- AgAl₄ [I4/mmm], cadmium dopant on a silver site, substitution level 1/5: DFT-r2SCAN substitutional energy 0.6 eV
- SrAgVTe₃ [P2₁/m], (100)-oriented surface, 7.6-Å-thick slab: DFT (LDA) magnetic moment 0.3 μB per atom
- MgCu₉In₂ [C2/m], neutral interstitial carbon atom, 36-atom simulation cell: DFT-PBEsol density of states within about 0.4 eV of the Fermi energy 0.341 states/eV per atom
- Sn3Ge8Si [Cm], As substituting for Ge (site 8 of 8), 1 in 24: DFT-HSE06 (remark: doubtful: it includes the strain energy of another functional's geometry) substitutional energy 0.4 eV